DFT results

- Au1 Ba1 Sn1 in P63/mmc, (11-20) biaxial strain, ε∥ = +1.5%, ε⊥ = 0: HSEsol calculated energy band gap 0.0 eV
- Cd1 Mg2 Se4 Zn1 in Pmm2: DFT (LDA) calculated energy band gap 1.7 eV
- cotunnite-type CaCl2: DFT (LDA) calculated energy band gap 4.9 eV; vs lab value: CaCl2 (Pnnm): band gap = 10.5 eV (single crystal, XPS and quantum yield)
- Ag, -0.75% (110) biaxial strain: DFT (LDA) calculated energy band gap 0.0 eV; vs lab value: unstrained Ag (Fm-3m): band gap = 0 eV (a metal, no gap)